## rock-salt YS (space group Fm-3m), (001) surface, 13.8 Å film
LDA (VWN) results
remark: doubtful: it includes the strain energy of another functional's geometry
E_surf: 0.81 J m⁻²

## In2TeSe (space group R3m)
r2SCAN+D3(BJ) results
cell volume per atom: 32.7 Å3/atom

## Cd3ZnSe2Te2 (space group P3m1), (11-20) surface, 8.9 Å film
DFT (PBE) results
ionization energy: 5.53 eV

## cubic Na2PtH6 (sodium platinum hydride) (space group Fm-3m), (110) face, 10.2 Å thick layer
DFT (PBEsol) results
E_surf: 0.28 J m⁻²